r²SCAN gives Hf2 N2 O1 (space group No. 1) an electron density of states mass of 0.69 m_e, an effective density of conduction states at 300 K of 1.4e+19 per cm³, a distance to the next conduction band of 0.57 eV, a hole mass of 2.0 m_e, a hole density of states mass of 3.8 m_e and an effective density of valence states at 300 K of 1.9e+20 per cm³.
r²SCAN gives Bi1 Sn1 Ti1 (space group No. 70) a volume of 23.2 Å³ per atom.
r2SCAN+rVV10 predicts that Ge1 Sc1 Te3 (space group No. 11) has a states at the Fermi level per eV per atom of its element (Sc 3d) of 0.23, a states at the Fermi level per eV per atom of its element (Ge 4s) of 0.28, a states at the Fermi level per eV per atom of its element (Ge 4p) of 0.091, a states at the Fermi level per eV per atom of its element (Te 5s) of 0.011 and a states at the Fermi level per eV per atom of its element (Te 5p) of 0.57.
r2SCAN+rVV10 predicts that Cl2 I1 U1 (space group No. 63) has a field gradient Vzz (I) of -25.9 ×10²¹ V/m², a field gradient's asymmetry (I) of 0.60, a quadrupole coupling size (I) of 432 MHz, a highest NQR line (I) of 122 MHz, a field gradient Vzz (Cl) of -4.93 ×10²¹ V/m² and a field gradient's asymmetry (Cl) of 0.36.
r²SCAN predicts that Ba1 Cu1 Pt1 Sb2 (space group No. 129) has a unscreened plasma energy of free electrons of 3.96 eV, a least unscreened plasma energy over polarisations of 2.57 eV, a lowest plasmon of 12.46 eV, a sunlight absorbed by an opaque piece of 49 %, a daylight through a 10 nm film of 43 % and a width of hyperbolic range of 0.00 eV.
r²SCAN gives B2 F8 In1 K1 (space group No. 147) a r2SCAN gap without the coupling of 5.30 eV.
r²SCAN predicts that Ag4 Au1 Mg1 (space group No. 12) has a mean interband ε2 from 800 to 2500 nm of 21.
r²SCAN gives Al2 Ca6 O1 (space group No. 12) a mean Bader charge (Ca) of 1.24 e, a mean Bader charge (Al) of -2.65 e and a mean Bader charge (O) of -1.58 e.
r²SCAN gives Ag2 Al5 Sr1 (space group No. 71) a states at the Fermi level per eV per atom of its element (Sr 4d) of 0.25, a states at the Fermi level per eV per atom of its element (Ag 4d) of 0.047 and a states at the Fermi level per eV per atom of its element (Al 3p) of 0.25.
r²SCAN gives Mg1 Ru5 Zr4 (space group No. 123) an elastic constant (C11) of 335 GPa, an elastic constant (C12) of 101 GPa, an elastic constant (C13) of 91.7 GPa, an elastic constant (C33) of 306 GPa, an elastic constant (C44) of 62.4 GPa and an elastic constant (C66) of 76.5 GPa.
r²SCAN predicts that BaGa12Ge4 (space group Im-3) has a plasma frequency of 3.34 eV, a rms Fermi velocity of 5.30 ×10⁵ m/s and a resistivity times mean free path of 24.5 ×10⁻¹⁶ Ω m².
r²SCAN predicts that Sc5 Si2 Sn1 (space group No. 140) has a net spin moment (with spin-orbit coupling) of 0.99 μB per formula unit.